Task: estimate the MACE-MPA-0 (machine-learned potential) result for the point defect Tl_Pb in ordered PbZr0.5Ti0.5O3 (space group Pmm2) (1 in 8) (remark: doubtful: it relaxed to a cell whose proportions differ from the given one's by over 8%).
Answer: substitution energy E_sub 1.05 eV

Q: What does r2SCAN+SOC give for the point defect Al_Ga in YSc2Ga2N5 (space group R-3m) (1 in 6) (remark: doubtful: it includes the strain energy of another functional's geometry)?
A: The substitution energy E_sub is -2.11 eV.

Q: What does DFT-PBEsol give for ordered BiOI0.75Br0.25 (space group Pm)?
A: The formation energy from the elements is -1.05 eV atom⁻¹.

Q: What does HSE06@PBE give for a (010)-oriented Ag3SnP7 surface (space group P21/m) (16.5 Å film)?
A: The E_vac − E_CBM is 4.84 eV.